Calculated properties

Calculations on the reaction SiH2Cl2* → SiHCl2* + H* on Si-terminated TaSi2(10-12) precovered with 6.5 I per nm² (1.53 nm² cell) with RPBE//rev-vdW-DF2 (remark: the surface itself rearranges; the layer rearranges into a higher form than its reference, and a lower one may exist; an adsorbed state may be short-lived; the barrier may be too high, as the path starts above the reactants' lowest state; the search may have missed a lower arrangement of the layer) yield a reverse reaction barrier with respect to separately adsorbed products of 2.22 eV.
With harmonic transition-state theory on RPBE//rev-vdW-DF2, we obtain for *AlF3 → *AlF2 + *F on NiAl(100) (Al-terminated) a lg(k_fwd/s⁻¹) at 200 °C of 8.9, a lg(k_fwd/s⁻¹) at 300 °C of 9.6, a lg(k_fwd/s⁻¹) at 400 °C of 10.2, a log10 of the reverse rate constant in s⁻¹ at 300 °C, per site at unit coverages of 8.6 and a log10 of the reactive uptake coefficient per gas-surface collision at T = 300 °C of 0.0.
With PBE0-D3(BJ) on r2SCAN+rVV10 geometries, we obtain for the reaction Si-O + HBr → Si-Br + H-O of one molecule with one Si-O bond in bond-switching model of amorphous SiO2 at normal density (for one 1.62 Å Si–O bond chosen for its low-energy transition state, attacked Si coordinated by 4 O, leaving O by 2 Si, Si–O–Si angle 122°) (remark: the glass is a bond-switching model; the attacked bond doesn't fully break) a calculated zone-center band gap of the transition-state supercell of 6.39 eV and a calculated E_g (supercell, Γ, product state) of 6.54 eV.
With a mean-field microkinetic model on RPBE//rev-vdW-DF2 (worse than guessing on published processes), we obtain for thermal ALD of ZrAl3 on Al-terminated D023-ZrAl3(110) from Zr(N(CH3)2)4, then Al(CH3)3 (doses: 10 Pa for 2 s then 100 Pa for 10 s, with 5 s purges) (remark: this model missed its lab check; growth from the precursor alone may be false; the model has no sink for the precursor's carbon, so any that stays limits growth; saturation is unsure, as dense layers rebuild the surface; no growth of ZrAl3; that may be false, as this functional puts deposition too far uphill) a net per-cycle Al growth at 100 °C of 0.00 atoms/nm² and a net per-cycle Zr growth at 100 °C of 0.00 atoms/nm².
Calculations on an unsupported 8-cation-layer (101) slab cleaved from ferroelectric o-Hf0.5Zr0.5O2 (Pca21) (polarization along the c axis, alternating Hf/Zr layers, coverage of 3 H2O per 37 Å² on each surface) with r2SCAN+rVV10 (remark: not checked against measurements; it may have no barrier to the lower form; only metastable) yield a bulk-referenced out-of-plane strain between cation planes 7 and 8 (labeled from the face with positive bound polarization charge) of 2.7 %.
Calculations on a single Pt adatom on Al(111) under 1.5% of biaxial compression with transition-state theory on r2SCAN+rVV10 (remark: not checked against measurements) yield an adatom hop rate per path along the easy diffusion direction at 25 °C of 4.8e+10 s⁻¹ and an adatom hop rate per path along the easy diffusion direction at 100 °C of 1.1e+11 s⁻¹.
Calculations on the reaction CH3(g) + H* → CH4(g) (abstraction by a radical) at a surface Sn atom next to Ge on H-terminated Ge(001)-(2×1) (2.56 nm² surface cell) with r2SCAN+rVV10 (remark: an electron probably moves on adsorption; the surface has already gained unpaired spins) yield a ZPE correction to the adsorption energy of the unreacted adsorbed state of 0.16 eV.
With harmonic transition-state theory on optB88-vdW//rev-vdW-DF2, we obtain for the splitting of surface-bound SiCl2I into surface-bound SiClI and one chlorine adatom on the nickel/silicon-terminated (010) face of NiSi (b the shortest axis, c the longest) (remark: the same calculation in rev-vdW-DF2 missed its lab check on barriers) a lg(k_fwd/s⁻¹) at 200 °C of 10.5, a lg(k_fwd/s⁻¹) at 300 °C of 10.9, a lg(k_fwd/s⁻¹) at 400 °C of 11.2 and a log10 of the reverse rate constant in s⁻¹ at 300 °C, per site at unit coverages of 4.4.
With HSE06 ΔSCF on r2SCAN+rVV10 geometries, we obtain for a surface Ge atom (bonded to 3 Si, and to Zn of the adsorbate; 0.1 Å below the adsorbate-free surface's top heavy atom) beside intact adsorbed ZnEt2 on bare Si0.5Ge0.5(100), with buckled dimers (p(2×2)) (coverage 0.82 per nm²) (remark: its lab check passed, but had no case like this; one random arrangement of the alloy; a 3p hole stands in for the 3d one; at best metastable, as a reacted form is lower) a BE(Ge 3d5/2) relative to E_vac of the surface prior to adsorption (single-line experimental calibration) of 33.41 eV and a Ge 3d5/2 binding energy shift relative to the substrate peak of -0.52 eV.
With PBEsol on HSE06 geometries, we obtain for the Lu-W pair (Lu_Hf–W_Hf) in monoclinic HfO2 (P2_1/c, no. 14) (charge 0, spin 1/2, about C1 symmetry, nucleus: O with 1 W at 1.92 Å, 1 Hf at 2.10 Å and 1 Lu at 2.32 Å, 1.92 Å from the atom with the most spin) a ¹⁷O Fermi contact term of 1.92 MHz, an anisotropic ¹⁷O hyperfine coupling constant b (A∥ = a + 2b) of -6.65 MHz, a ¹⁷O quadrupole coupling constant of -2.54 MHz and a ∫(ρ↑ − ρ↓) dV over the atom's Voronoi cell of 0.045 electrons.
With DD-PBE0 on r2SCAN geometries, we obtain for an extra Sn atom in amorphous Zr2Al2O7 (charge +2, mean over cells) (remark: not checked against measurements; a learned potential made the glass; a lower path may be missing) a barrier for 10 Å migration out of its deepest site of 4.21 eV.
Calculations on HfCl4 + (CH3)3CNH2 → Hf((CH3)3CNH)Cl3 + HCl (protonolysis, gas phase) with transition-state theory with Eckart tunneling on r2SCAN-D4//ωB97X-D3(BJ) (remark: the same calculation in ωB97M-V missed its lab check on rates) yield a log10(k_∞/cm³ molecule⁻¹ s⁻¹) at 100 °C of -22.2, a log10(k_∞/cm³ molecule⁻¹ s⁻¹) at 200 °C of -20.6, a log10(k_∞/cm³ molecule⁻¹ s⁻¹) at 300 °C of -19.6 and a log10(k_∞/cm³ molecule⁻¹ s⁻¹) at 400 °C of -18.8.
With LDA, we obtain for wurtzite AlN with Sr on 25% of the cation sites and Zr on 25% of the cation sites (stress-free, one quasi-random Al24Sr12Zr12N48 cell, uniform polarization reversal through the layered hexagonal structure) (remark: the same calculation in r2SCAN+rVV10 missed its lab check; real films switch at far lower fields) an ideal coercive field from the steepest point of the switching energy profile, forward of 23.3 MV/cm and an intrinsic E_c from the steepest slope of the path (backward) of 15.8 MV/cm.
With ωB97M-V with measured sublimation enthalpies, we obtain for the reaction Ru(cymene)(chd)(g) + 5/2 (CH3)3CNH2(g) → Ru(s) + 47/4 C2H4(g) + 5/2 HCN(g) (chd: 1,3-cyclohexadiene, cymene: p-cymene) (remark: this method missed its lab check) a reaction enthalpy at 298 K of 11.63 eV.
Calculations on the reaction Mo(N(CH3)2)2N* → Mo(N(CH3)2)2* + N* on Mo/N-terminated β-Mo2N(001) with harmonic transition-state theory on optB88-vdW//rev-vdW-DF2 (remark: the same calculation in rev-vdW-DF2 missed its lab check on barriers) yield a lg(k_fwd/s⁻¹) at 200 °C of -1.7, a lg(k_fwd/s⁻¹) at 300 °C of 0.9, a lg(k_fwd/s⁻¹) at 400 °C of 2.8 and a log10 of the reverse rate constant in s⁻¹ at 300 °C, per site at unit coverages of 2.1.
With r2SCAN, we obtain for an O atom (neighbours Ga at 1.90 Å (which has 4 O), Zn at 1.95 Å (5 O), Zn at 1.96 Å (4 O); 2.51 Å from the defect) at interstitial H (charge -1; as H on metal; nearest metals Zn at 1.6 Å, Ga at 1.8 Å, Zn at 2.4 Å, Ga at 3.0 Å and Zn at 3.1 Å) in amorphous ternary oxide containing gallium and zinc in a mole ratio of 1 to 1 (remark: such values missed their lab check; a learned potential made the glass; usually not the lowest form at this charge) a C_Q(¹⁷O) of 4.30 MHz and an electric-field-gradient (EFG) asymmetry η of 0.21.
With harmonic transition-state theory on r2SCAN+rVV10//rev-vdW-DF2, we obtain for cleavage of SiHCl3* into SiCl3* + H* on a CoSi2(111) slab terminated by Si and pre-covered by 3.4 acac per nm² (1.49 nm² cell, acac: acetylacetonate) (remark: the same calculation in rev-vdW-DF2 missed its lab check on clean surfaces' barriers; the layer rearranges into a lower form than its reference; the layer has a lower arrangement that the search missed; counts from the reactant's rearranged layer; the barrier may be too low, as DFT didn't follow the whole path; a lower path may have been missed; may be too fast, as any rise to the separated fragments isn't counted) a lg(k_fwd/s⁻¹) at 200 °C of -11.5, a lg(k_fwd/s⁻¹) at 300 °C of -7.3 and a lg(k_fwd/s⁻¹) at 400 °C of -4.4.
Calculations on a Zn atom (neighbours O at 1.98, 1.99, 2.06 and 2.08 Å; nearest metal Zn at 2.82 Å; 4.18 Å from the defect) at an O vacancy with one H 3.8 Å away (charge 0; as H on metal; the missing O was bonded to 2 In and 1 Zn; the metals nearest to the vacant site are Zn at 1.6 Å, Ga at 1.8 Å, Zn at 2.2 Å, Zn at 3.1 Å and In at 3.1 Å) in amorphous In-Ga-Zn-O (In:Ga:Zn = 2:1:2) with LAK on r2SCAN geometries (remark: a learned potential made the glass; this form is never the stable one in HSE06) yield a spin-up minus spin-down s-electron count in the atomic PAW sphere of 0.005 electrons, a p-orbital spin population in the atom's PAW sphere of 0.003 electrons and a d-orbital spin population in the atom's PAW sphere of 0.001 electrons.
Calculations on an ordered alloy formed by replacing 1 out of every 8 As atoms with Se in GaAs (F-43m, no. 216) (charge-neutral Ga8As7Se cell with F-43m symmetry, under [111] uniaxial tensile stress, remaining stresses zero) with r2SCAN yield a ΔV/V_0 at 1% tensile strain of 0.5 %, a ΔV/V_0 at 2.5% tensile strain of 1.3 %, a ΔV/V_0 at 5% tensile strain of 2.7 %, a ΔV/V_0 at 7.5% tensile strain of 4.3 %, a ΔV/V_0 at 10% tensile strain of 6.1 % and a ΔV/V_0 at 12.5% tensile strain of 8.0 %.
With HSE06 on r2SCAN geometries, we obtain for an O atom (bonded to 2 In and 1 Ga at 1.89 to 2.10 Å) in amorphous ternary oxide containing indium and gallium in a mole ratio of 1 to 2 (defect-free, melt-quenched sample 5) (remark: such values missed their lab check; a learned potential made the glass) a C_Q(¹⁷O) of 5.24 MHz.
With HSE06 on r2SCAN geometries, we obtain for an In atom (bonded to 5 O at 2.04 to 2.25 Å) in amorphous In-Ga-Zn-O (In:Ga:Zn = 1:1:4) (defect-free, melt-quenched sample 6) (remark: such values missed their lab check, which had only other elements; a learned potential made the glass; the sign means little, as η is near 1) a ¹¹⁵In NMR quadrupolar coupling parameter C_Q of -285 MHz.
With r2SCAN, we obtain for platinum at the coincidence-lattice interface of molybdenum (110) with the titanium-terminated (111) face of TiN (minimum-energy site, areal solute density 1/0.98 nm⁻², commensurate 14:13 surface cells, θ = 0.8°, ε(TiN) = 0.2%, -2.7%) (remark: an idealized interface, with no sites tried inside the TiN) a shortest Pt-Ti distance from the solute of 2.64 angstrom, a shortest Pt-Mo distance from the solute of 2.75 angstrom, a net Bader charge of the Pt solute of -1.69 e, a Hirshfeld magnetic moment on the Pt solute atom of 0.00 Bohr magnetons and a Voronoi atomic volume of segregated Pt of 16.4 Å^3.
With r2SCAN-D4/SMD//B3LYP-D4, we obtain for the aqueous cleavage of the Si-O bond of Si(CH2NH2)(OH)2-OSiH3 (a cluster model of a low-k film or a silane's monolayer) by H3PO4 (3 further explicit waters, etchant at 1 mol/L, associative path) (remark: this method missed its lab check) a maximum Gibbs energy rise from the reactants or any minimum to a later transition state at 25 °C of 49.5 kJ mol⁻¹ and a log10 of the Eyring rate constant per bond (s⁻¹) at 25 °C and 1 M etchant of 4.1.
Calculations on Sc on Mg's site next to Sc on Mg's site in MgO (Fm-3m) (charge 0, spin 1, about D2h symmetry, nucleus: O with 4 Mg at 2.00 to 2.15 Å and 2 Sc at 2.17 Å, 2.17 Å from the atom with the most spin, mean of 2 alike) with PBEsol on HSE06 geometries yield a ¹⁷O Fermi contact term of 1.83 MHz, an anisotropic ¹⁷O hyperfine coupling constant b (A∥ = a + 2b) of 1.67 MHz, a ¹⁷O quadrupole coupling constant of 0.77 MHz and a ∫(ρ↑ − ρ↓) dV over the atom's Voronoi cell of 0.074 electrons.
With optB88-vdW//rev-vdW-DF2, we obtain for Al–CH3CH(CH2)CH3 bond cleavage in Al(CH3CH(CH2)CH3)(Cp)*, giving Al(Cp)* and CH3CH(CH2)CH3*, on Al-terminated Al3Ti(110) (remark: the same calculation in rev-vdW-DF2 missed its lab check; no saddle, as the path falls straight to the products) an E_max(proposed path) − E(adsorbed reactant) of 0.20 eV.
Calculations on RhCl(PF3)2 adsorbed on Rh(211) already carrying 7.9 O adatoms per square nanometre (surface cell area 1.78 nm²) with rev-vdW-DF2 (remark: this method missed its lab check on clean surfaces; the surface itself rearranges; the layer rearranges into a higher form than its reference, and a lower one may exist; it may split as it lands; a bond is so stretched that an adsorbate may be little more than its pieces; an adsorbed state may be short-lived) yield a change in adsorption energy relative to the clean surface (positive = weaker binding) of 1.57 eV.
Calculations on a single oxygen vacancy near the interface between (100)-oriented orthorhombic HfO2 and the amorphous SiO2 beneath it (1.8 Å into the orthorhombic HfO2 from interface 1, total charge 0, reaction: the O vacancy + H2 → 2 H on its cations) with r2SCAN+rVV10 (remark: one path at one site in one model; an end point may not be fully relaxed; the path dips below its end; not checked against measurements) yield a reaction energy, ΔE of -1.20 eV.
Calculations on the reaction S-H* + ZnEt2 → S-ZnEt* + C2H6 (first ligand exchange) on Ge(100)-(2×1) with SH-Ge-Ge-H dimers, all oriented the same way along the row (1.28 nm² surface cell) with ωB97M-V//r2SCAN+rVV10 with a CCSD(T) cluster correction (remark: r2SCAN+rVV10 missed its lab check on barriers) yield an activation energy with respect to the adsorbed reactant of 0.73 eV, a transition-state energy relative to the separated reactants of 0.04 eV, a reverse reaction barrier relative to the adsorbed product state of 2.06 eV and a ΔE‡_overall, largest rise from any state to a subsequent one, desorption step included of 0.73 eV.
Calculations on a 4-layer stack of GaS in AbbA CaaC AccA CbbC stacking (stacking listed bottom to top, anions in uppercase) with optB86b-vdW (remark: not checked against measurements; this method probably binds layers somewhat too strongly) yield an interlayer adhesion energy per interface of 19.22 meV/Å².
With r2SCAN+rVV10, we obtain for a shorted capacitor of wurtzite ZnO (0001) between Hf-ended HfN(111) electrodes (8 cation planes thick, rock-salt HfN strained to fit the film, single domain) (remark: not checked against measurements) a bulk value of the average out-of-plane cation–anion polar shift of 0.63 angstrom.
Calculations on Ir(C2H4)2(acac) adsorbed on Ir(211) precovered with 7.7 O per nm² (1.82 nm² cell, acac: acetylacetonate) with r2SCAN+rVV10//rev-vdW-DF2 (remark: the same calculation in rev-vdW-DF2 missed its lab check on clean surfaces) yield an E_ad (negative = bound) of -2.72 eV.
Calculations on the reaction H2* → 2 H* on Al-terminated Al3Ta(110) precovered with 10.0 C per nm² (surface cell area 1.4 nm²) with rev-vdW-DF2 (remark: the surface itself rearranges; counts from the reactant's rearranged layer; may include a further rebuilding of the surface; a lower path may have been missed) yield a d_TS(H–H) of the breaking bond of 0.88 angstrom, an absolute value of the transition-state imaginary frequency, frozen slab of 360 1/cm and a ZPVE correction to the forward barrier height of 0.01 eV.